Simulation summary

GGA-PBEsol predicts that MnGaGe (space group P4/nmm) (+1% biaxial strain in the (001) plane) has a density of states within about 0.2 eV of the Fermi level of 0.663 states/eV per atom, a spin polarisation near the Fermi level of -58.97 %, a largest spin moment on one atom of 1.702 μB, an energy relative to the unstrained cell of 2.425 meV/atom and a mean in-plane stress, positive in tension of 2.562 GPa. When unstrained MnGaGe (Cu2Sb type, P4/nmm) is measured, the ordered moment is 1.66 μB (for Mn, M(I) site).